Calculated properties

When the Li<sub>Zn</sub>–Cu<sub>Zn</sub> center in wurtzite ZnO (space group P6<sub>3</sub>mc, hexagonal) (charge 0, spin 1, about Cs symmetry, nucleus: Zn with 4 O at 1.96 to 2.01 Å, 3.3 Å from the atom with the most spin, mean of 2 alike) is calculated with DD-PBE0 on HSE06 geometries (remark: the isotropic part lacks core polarization), the a<sub>iso</sub>(⁶⁷Zn) is -2.91 MHz and the ⁶⁷Zn dipolar hyperfine coupling T (A∥ = a<sub>iso</sub> + 2T) is -0.27 MHz.